DFT results

As measured, unstrained Nb2O5 (phase not stated) has a band gap of 3.48 eV. Calculations on R-Nb2O5 (C2/m) (+1% uniaxial strain along [010]) with DD-r2SCANH yield a calculated band gap of 4.41 eV.

With r²SCAN, we obtain for BaPdZn₂Si (I4mm, #107) ([110], [001] shear strain component = +3%) an average distance from each atom to its closest neighbor of 2.680 Å, a min. Zn–1NN distance of 2.543 Å and a maximum first-shell Zn–neighbour separation r_max of 2.681 Å.

Calculations on ordered Cs₂S₀.₅Se₀.₅ (P4/mmm, #123) with r²SCAN (remark: doubtful) yield a harmonic average of the effective mass of holes over crystal directions of 2.327 m_e.

Calculations on Cd₂GeO₄ (C2/m, #12) with GGA-PBEsol yield an incompressibility of 111 GPa.

With HISS, we obtain for anti-CdI2-type Ti₂O a density of states within about 0.2 eV of the Fermi energy of 0.227 states/eV per atom and an average band velocity magnitude at E_F of 5.556 10⁵ m/s.

With rVV10, we obtain for PdTeO₃ (P2₁/m, #11) (biaxially strained by -0.5% in the (001) plane) an E_strain of 0.111 meV atom⁻¹ and an average in-plane stress (tensile positive) of -0.228 GPa.

Calculations on L12 TiAl₃ with HISS+SOC yield an average volume per atom of 15.3 A^3/atom.

Calculations on BeCdSn₂Bi₄ (I-4, #82) with r²SCAN yield a lowest optical phonon frequency at Γ (imaginary shown as negative) of 31.04 cm-1.